formula & system & functional & remark & result \\
\hline
reaction Ru(CH2CHCHCH2)(PhEt)* + O* → Ru(CH2CHCHCH2)* + cyclo[C(CH2CH3)CH(O)CHCHCHCH]* on Ru(10-15) & PhEt: ethylbenzene & r²SCAN+rVV10//rev-vdW-DF2 & this method puts whole depositions too far uphill & reaction energy with each species adsorbed separately -0.28 eV \\
BBB(a) → B2(a) + B(a) on the Si-terminated (112) face of the tetragonal polymorph of MoSi2 & - & optB88-vdW//rev-vdW-DF2 & not checked against measurements; the surface itself rearranges; an adsorbed atom has sunk below the surface & reaction energy with each species adsorbed separately 0.13 eV \\
a-SiO2 (4.1 OH/nm²) & reaction OH* + CF3C2H4SH → C3H4F3S* + H2O, 1.45 nm² cell & r²SCAN+rVV10 & not checked against measurements; one patch of a glass that a learned potential made; the slab has a lower form & reaction energy to the adsorbed products, relative to the separated reactants 0.13 eV; ΔE_rxn (separated reactants → separated products) 0.35 eV; energy cost of desorbing the volatile by-product 0.22 eV \\
the reaction Ir(CH2CHCH2)(CO)* → Ir(CO)* + CH2CHCH2* on Si-terminated IrSi(011) (axes b < a < c) & - & r²SCAN+rVV10//rev-vdW-DF2 & this method puts whole depositions too far uphill & reaction energy with each species adsorbed separately -0.11 eV \\
reaction Al(iPr-amd)(CH3)2* → Al(iPr-amd)(CH3)* + CH3* on Al/Ni-terminated NiAl(110) & iPr-amd: N,N'-diisopropylacetamidinate & r²SCAN+rVV10//rev-vdW-DF2 & this method puts whole depositions too far uphill & reaction energy with each species adsorbed separately -0.68 eV \\
reaction Co(tmeda)Cl2* + Al(N(CH3)2)2* → Co(tmeda)Cl* + Al(N(CH3)2)2Cl* on Al/Co-terminated CoAl(110) & tmeda: tetramethylethylenediamine & r²SCAN+rVV10//rev-vdW-DF2 & this method puts whole depositions too far uphill; the energy of spin polarization is rev-vdW-DF2's; the slab's lower magnetic state isn't used & reaction energy with each species adsorbed separately -1.06 eV \\
COOH* fragmentation step giving CO* + OH* on an Rh(111) slab & - & RPBE//rev-vdW-DF2 & not checked against measurements & reaction energy with each species adsorbed separately -0.34 eV \\
the reaction AlH3F* + TiF3* → TiHF3* + AlH2F* on Al-terminated Al3Ti(110) & - & rev-vdW-DF2 & this method puts whole depositions too far uphill & reaction energy with each species adsorbed separately -0.62 eV \\